| crystal | symmetry | theory | remark | result |
|---|---|---|---|---|
| Co$_{2}$RuSi$_{2}$ | Fmmm, orthorhombic | MACE-MPA-0 (machine-learned potential) | - | maximum zone-centre phonon frequency ω$_{max}$ of the modelled cell 523.0 cm^-1 |
| AuC$_{2}$Nb$_{4}$Zn | P$\bar{6}$m2, hexagonal | HSE06 | doubtful: it includes the strain energy of another functional's geometry | formation energy -0.50 eV atom⁻¹ |